## monoclinic ZrO2 (P21/c), interstitial O, charge -1, spin 1/2, about C1 symmetry, nucleus: Zr with 7 O at 2.06 to 2.29 Å, 3.19 Å from the atom with the most spin
PBEsol on HSE06 geometries results
remark: this charge is never the stable one; the isotropic part lacks core polarization
axial hyperfine parameter b of ⁹¹Zr (defined by A∥ = a + 2b): 0.19 MHz

## surface of dried amorphous SiO$_{2}$, with exposed Si atoms under strain and 1.4 free OH per square nanometre, O atom (bonded to C and Si) of intact adsorbed Si(nPr)(OMe)3, adsorbed at a surface density of 0.69 × 10¹⁴ per cm²
HSE06 ΔSCF on r2SCAN+rVV10 geometries results
remark: not checked against measurements; one small patch, and a learned potential made the glass; the surface is metastable, as it has a lower form
core-level O 1s binding-energy shift (relative to O bonded to C and Si in gaseous Si(nPr)(OMe)3): 0.72 eV

## H$_{2}$O* → OH* + H* on Al/Ir-terminated IrAl(110)
optB88-vdW//rev-vdW-DF2 results
remark: the same calculation in rev-vdW-DF2 missed its lab check
activation energy (E$_{a}$) relative to the adsorbed reactant state: 0.48 eV
apparent activation barrier, referenced to the gas-phase reactant: -0.14 eV

## reaction RuO(dmpd)* → Ru(dmpd)* + O* on Ru(10-11), dmpd: 2,4-dimethylpentadienyl
r2SCAN+rVV10//rev-vdW-DF2 results
remark: this method puts whole depositions too far uphill
ΔE$_{r}$ (each adsorbed species calculated separately): -0.56 eV

## OSG network (SiCOH) of composition Si$_{32}$C$_{16}$O$_{48}$H$_{32}$ whose bridging units are 25% CH$_{2}$, one CO molecule, at one cell's bottleneck, in a ring of 7 Si, 1 C and 6 O atoms, centred 2.02 Å from the nearest atom of the undisturbed glass, closest contact O to H 2.13 Å, at the transition state
r2SCAN+rVV10 results
remark: the glass is a bond-switching model
highest harmonic frequency from the guest-only partial Hessian: 2170 cm-1
ω$_{harm}$ of the guest (2nd highest mode, fixed host): 280 cm-1
ω$_{harm}$ of the guest (3rd highest mode, fixed host): 250 cm-1
harmonic vibrational frequency of the guest's 4th highest mode with the glass atoms frozen: 210 cm-1
harmonic vibrational frequency of the guest's 5th highest mode with the glass atoms frozen: 150 cm-1

## amorphous-phase HfO$_{2}$, one He atom, at the migration bottleneck of one glass model, inside a ring with 4 Hf and 4 O members, centred 1.89 Å from the nearest atom before gas insertion, tightest contact 2.09 Å from guest He to host O
rev-vdW-DF2 on r2SCAN+rVV10 geometries results
remark: not checked against measurements; a learned potential made the glass; the top is approximate, as no saddle converged
E$_{a}$ for permeation (highest transition state on the easiest route through the glass vs. the free gas): 1.58 eV
E$_{TS}$ − E$_{min}$ for diffusion (TS: highest point of the easiest path through the glass, min: lowest-energy site): 1.48 eV

## beta-Si3N4 (P63/m), Ga on Si's site, charge -1, no free-carrier scattering, 1e20 defects/cm³
r2SCAN + T-matrix and Boltzmann transport results
remark: this method missed its lab check on dopants that give free carriers; this method makes the pure crystal's conductivity far too high
mean phonon-defect scattering rate τ⁻¹ at 2 THz from the mass perturbation V$_{M}$ alone: 0.32 ns⁻¹
mean phonon-defect scattering rate τ⁻¹ at 3 THz from the mass perturbation V$_{M}$ alone: 2.5 ns⁻¹
mean phonon-defect scattering rate τ⁻¹ at 4 THz from the mass perturbation V$_{M}$ alone: 7.7 ns⁻¹
mean phonon-defect scattering rate τ⁻¹ at 6 THz from the mass perturbation V$_{M}$ alone: 75 ns⁻¹
mean phonon-defect scattering rate τ⁻¹ at 8 THz from the mass perturbation V$_{M}$ alone: 72 ns⁻¹
mean phonon-defect scattering rate τ⁻¹ at 12 THz from the mass perturbation V$_{M}$ alone: 48 ns⁻¹

## NiCp(NO) adsorbed on Ni(111)
r2SCAN+rVV10//rev-vdW-DF2 results
remark: the same calculation in rev-vdW-DF2 missed its lab check
E$_{ad}$ (negative = bound): -2.57 eV
E$_{form}$ (ref. Ni(s), CH$_{4}$(g), NH$_{3}$(g), H$_{2}$O(g), H$_{2}$(g)): 7.82 eV

## elemental tantalum (#229), freestanding 3.98 nm thick membrane with (110) surface orientation, made, 17 monolayers
RPBE on rescaled r2SCAN geometries results
remark: this method missed its lab check on elements' work functions
workfunction ϕ: 4.61 eV

## AlF$_{2}$(ads) → AlF(ads) + F(ads) on the Ir(111) surface
r2SCAN+rVV10//rev-vdW-DF2 results
remark: the same calculation in rev-vdW-DF2 missed its lab check
activation energy (E$_{a}$) relative to the adsorbed reactant state: 1.31 eV

## (20-23)[1-210] symmetric tilt grain boundary in AlB2-type TiB2
GGA-PBEsol results
remark: not checked against measurements; the cut leaves faces that lie above the crystal's plain ones
separation work: 5.45 J/m^2

## RhGe$_{4}$ (#152), structure optimized with r2SCAN
HSE06 + Boltzmann transport with a constant relaxation time results
remark: the same calculation in r2SCAN missed its lab check on Hall coefficients for a constant mean free path; so anisotropic that a polycrystal's value can lie far from the mean
low-field Hall coefficient R$_{0}$ for H ∥ a at T = 295 K: 11.0 ×10⁻¹⁰ m³/C
low-field ordinary Hall coefficient R$_{H}$ at 295 K for B ∥ c: 24.0 ×10⁻¹⁰ m³/C
orientationally averaged weak-field ordinary Hall coefficient at 295 K: 15.4 ×10⁻¹⁰ m³/C

## clean (0001) surface of ruthenium in comparison with amorphous HfO$_{2}$ bearing 6.7 OH per square nanometer, initial uptake of HfCl4 after the inhibitor butylphosphonic acid (100 Pa; a layer with a one-molecule gap in each cell wherever it stays), p$_{precursor}$ = 10 Pa
transition-state theory on r2SCAN+rVV10 (no better than guessing on published processes) results
remark: this method missed its lab check on sticking probabilities; first steps on ideal surfaces, not a film's selectivity; one patch of a glass that a learned potential made; this approach missed its lab check on selectivity; uptake on HfO2 may be too high; uptake on Ru(0001) is rough
log10 uptake rate on Ru(0001) minus log10 uptake rate on HfO$_{2}$ at 150 °C: -16.3
log10 uptake rate on Ru(0001) minus log10 uptake rate on HfO$_{2}$ at 250 °C: -13.9

## amorphous InGaZnO4, O atom (bonded to 2 In, 1 Ga and 1 Zn at 1.86 to 2.20 Å), defect-free, quenched sample 7
r2SCAN with semicore states results
remark: such values missed their lab check; a learned potential made the glass
C_Q(¹⁷O): -2.95 MHz

## intermediate formed when BCl$_{3}$ undergoes gas-phase ligand exchange with AlH$_{3}$ to yield BHCl$_{2}$ and AlH$_{2}$Cl, S = 0, new bonds formed and old bonds not yet broken
ωB97X-D3(BJ) results
B–Cl distance (bond broken in the reaction): 2.02 Å
B-Cl Mayer bond order (bond broken by the reaction): 0.67
Al–H distance (bond broken in the reaction): 1.79 Å
Al-H Mayer bond order (bond broken by the reaction): 0.35
separation of the boron and hydrogen atoms between which the reaction forms a bond: 1.27 Å
Mayer bond order of the new B–H bond made by the reaction: 0.60

## H loss from SiH$_{2}$Cl$_{2}$* to form SiHCl$_{2}$* and H* on the Si-terminated (111) facet of C54-type TiSi$_{2}$ already bearing 10.3 Cl adatoms per nm², A = 1.36 nm²
RPBE//rev-vdW-DF2 results
remark: the layer has a lower arrangement that the search missed; the surface itself rearranges; counts from the reactant's rearranged layer; the top may be too high, as its layer is in a higher form than the reactant's; may include a further rebuilding of the surface
apparent activation barrier, referenced to the gas-phase reactant: 2.55 eV

## β-ZrF$_{4}$ (100) surface, reaction Zr(NMe2)* + F* + Ga(NMe2)3(g) → Zr(NMe2)2* + GaF(NMe2)2(g) at a top Zr atom (originally bonded to 6 F), cell area 1.54 nm²
r2SCAN+rVV10 results
remark: not checked against measurements; a state may be metastable
ligand uptake energy (negative = exothermic): 0.35 eV

## Σ7 (111) twist grain boundary in rock-salt MgO
r2SCAN meta-GGA results
remark: not checked against measurements
separation work: 4.15 J/m^2

## the gas-phase reaction PtMe2(PMe3)2 → PtMe(PMe3)2 + Me
ωB97M(2)//PBE0-D3(BJ) results
remark: not checked against measurements
bond dissociation enthalpy at 298 K: 293.8 kJ/mol

## gaseous OsOF4, name: tetrafluorooxoosmium
ωB97M-V//ωB97X-D3(BJ) results
spin multiplicity of the ground state: 1

## gaseous TiCpF2, name: (cyclopentadienyl)difluorotitanium
ωB97X-D3(BJ) results
net Hirshfeld charge on the Ti atom: 0.52 e
Hirshfeld partial charge on the cyclopentadienyl (Cp) ligand: 0.05 e
per-atom F Hirshfeld charge: -0.28 e
Hirshfeld spin population on the Ti atom: 0.94
Hirshfeld spin population on the Cp ligand: 0.06
Hirshfeld spin population on each F atom: 0.00

## fragmentation of an isolated PH(OH) molecule into PH⁻ and OH upon electron attachment
CCSD(T)//ωB97X-D3(BJ) results
remark: not checked against measurements
thermochemical threshold at 0 K: 2.77 eV

## Si dangling bond (backed by two O and one Ge) with added F near the interface of SiO2 on Ge(001), 1.1 angstroms inside the SiO$_{2}$ (amorphous) from interface 2
r2SCAN meta-GGA results
remark: one site in one model; the site was built around H, so may be tight; a lower structure may be missing; not checked against measurements
defect binding energy (positive if binding is favorable) relative to F_i placed 7.1 Å inside the Ge, with the Fermi energy at the VBM of Ge: 2.85 eV
energy required to move the bound F to an interstitial site 7.1 Å into the Ge when the Fermi level lies at mid-gap of Ge: 2.85 eV
energy gained on trapping F from an interstitial site 7.1 Å deep in the Ge with E$_{F}$ at the bottom of the Ge conduction band: 2.85 eV

## a-InGaO (In:Ga = 1:5), O atom (bonded to 3 Ga; 2.41 Å from the defect) at an O vacancy holding one H (charge +1; as H on metal; the missing O was bonded to 3 Ga; nearest metals Ga at 1.8 Å, Ga at 2.2 Å, Ga at 2.3 Å, Ga at 2.8 Å and Ga at 3.4 Å)
r2SCAN meta-GGA results
remark: such values missed their lab check; a learned potential made the glass
C_Q(¹⁷O): 5.73 MHz
electric field gradient asymmetry parameter: 0.60

## gaseous PdS, name: palladium monosulfide
B2GP-PLYP-D3(BJ)//ωB97X-D3(BJ) results
remark: the singlet is spin-contaminated, so the true gap is probably about twice this
E$_{el}$(S = 0) − E$_{el}$(S = 1): 0.68 eV

## amorphous In-Ga-Zn oxide (In:Ga:Zn = 1:1:2), Zn atom (bonded to 4 O; 3.79 Å from the defect) at an O vacancy (charge +2; the missing O was bonded to 1 In and 2 Ga; nearest metals In at 2.2 Å, Ga at 3.0 Å, Ga at 3.0 Å, Zn at 3.1 Å and Ga at 3.4 Å)
HSE06 on r2SCAN geometries results
remark: such values missed their lab check; a learned potential made the glass
QCC C_Q for Zn-67: -26.3 MHz

## vapor-phase elimination of atomic Cl from HfCl$_{2}$(NH$_{2}$)$_{2}$ to give HfCl(NH$_{2}$)$_{2}$
B2GP-PLYP-D3(BJ)//ωB97X-D3(BJ) results
remark: not checked against measurements
bond dissociation energy at 0 K: 5.41 eV

## (001)-(2×1) surface of Si, clean away from the reaction site, reaction SH* → S* + H* (decomposition of an adsorbed fragment; the group's H moves to a surface Si atom that is two bonds from its site, and its S atom bonds to a surface Si atom that is two bonds from its site) at the two atoms of one dimer (Si-SH and Si-H), surface supercell of 2.36 nm²
transition-state theory on RPBE//r2SCAN+rVV10 results
remark: r2SCAN+rVV10 missed its lab check on barriers; a spin crossing wasn't calculated
log₁₀ of the first-order rate constant for crossing the barrier from the start of the path, in s⁻¹, at 400 °C: 7.7
log₁₀ of the first-order rate constant for crossing the barrier from the start of the path, in s⁻¹, at 600 °C: 8.7
log₁₀ of the first-order rate constant for crossing the barrier from the start of the path, in s⁻¹, at 800 °C: 9.4
log₁₀ of the first-order rate constant for crossing the barrier from the start of the path, in s⁻¹, at 1000 °C: 9.9

## wurtzite AlN with 8.33% Ca and 8.33% Ti on the cation sublattice, (0001) growth plane, -3% biaxial strain, one quasi-random Al$_{40}$Ca$_{4}$Ti$_{4}$N$_{48}$ simulation cell, free of domain walls
DFT-LDA results
remark: the same calculation in r2SCAN+rVV10 missed its lab check
substrate-clamped piezoelectric constant d$_{33}$,f in the out-of-plane direction: 3.27 pm/V

## the gas-phase dissociative electron attachment e⁻ + ZnMe(SiH3) → Zn(SiH3)⁻ + CH3
B2GP-PLYP-D3(BJ)//ωB97X-D3(BJ) results
remark: not checked against measurements
thermochemical threshold at 0 K: 1.73 eV

## N substituting for O at the 180° domain wall on (100) in ferroelectric orthorhombic (Pca2_1) HfO$_{2}$, with the tetragonal pattern reversed and the polar layers in register, charge -1, defect at (0.25, 0.75, 0.25) of the non-polar parent's cell, 3-fold O site, one defect per 51 Å² of wall, wall moving with oxygen crossing the cation plane
LDA on r2SCAN+rVV10 geometries results
remark: not checked against measurements
barrier to domain-wall motion in the defect-free reference, same wall area: 0.124 eV

## 5-atom Ag cluster on TiN(111) terminated by a complete F layer at the positions of the next N layer, not reacted with the substrate
GGA-PBEsol results
remark: the same calculation in r2SCAN+rVV10 missed its lab check; a larger cell may hold a lower, longer shape; the program warned about an electronic state; an idealized termination
energy of the heaped or upright form less the flat-lying form: -0.03 eV